Computed values

| Formula | System | Method | Remark | Energy relative to the bulk rutile (P42/mnm) phase [meV per cation] | Energy of the crystal that it was cut from relative to the bulk rutile (P42/mnm) phase [meV per cation] |
|---|---|---|---|---|---|
| 8-cation-layer free-standing (100) slab of α-PbO$_2$-structured TiO$_2$ (Pbcn) | bare slab, Miller indices for a 4.5 × 5.5 × 4.9 Å cell | PBEsol on r2SCAN+rVV10 geometries | not checked against measurements; these methods wrongly put other TiO2 phases below rutile | 249.0 | -23.0 |